Calculated properties

compound, symmetry, functional, remark, result, experimental value
Mo1 Nb2 Ru1, P4/mmm, r2SCAN meta-GGA, -, "DOS within ~0.2 eV of E_F 0.421 states/eV per atom; average electron speed at the Fermi level 4.215 10⁵ m/s; Hill-averaged Poisson ratio 0.319; speed of sound (longitudinal, polycrystalline) 6.163 km s⁻¹; polycrystalline transverse sound velocity 3.180 km s⁻¹; Θ_D (elastic) 418.6 K", -
Hf1 Pd4 Pt2 Zr1, P4/mmm, DFT (PBEsol), -, reflectivity at 589 nm 61.65 %; RI at 589 nm 5.756; extinction coefficient at 589 nm 3.793; RI at 193 nm 1.099; extinction coefficient at 193 nm 2.042, -
Cl8 Pb1 Sr1 Zn2, I-4, GLLB-SC, -, hole eff. mass (directional harmonic avg.) 1.417 m_0, -
Au3Cu, P21/m, HSE06 hybrid DFT, doubtful: it includes the strain energy of another functional's geometry, ΔE_f 0.0 eV/atom, Au3Cu (phase not stated): formation enthalpy -16.1 kJ/mol (298 K)
Al2 O5 Zr1, Cmcm, MACE-MPA-0 (machine-learned potential), without LO-TO splitting, maximum zone-center phonon frequency (no LO-TO splitting) 816 cm^-1, -
S10 Ti4 Zr1, P-3m1, optPBE-vdW, -, volume per atom 21 Å³/atom, -
Al5 Ni3 Rh1 Ru1, P4mm, PET-OMat-S (machine-learned potential), -, "C44 109.2 GPa; Hill-averaged Poisson ratio 0.282; speed of sound (longitudinal, polycrystalline) 6.511 km s⁻¹; polycrystalline transverse sound velocity 3.588 km s⁻¹; Θ_D (elastic) 510.6 K", -
Al6 Hf1 In4 Ti1, I-42m, DFT (PBEsol), -, DOS within ~0.4 eV of E_F 0.493 states/eV per atom, -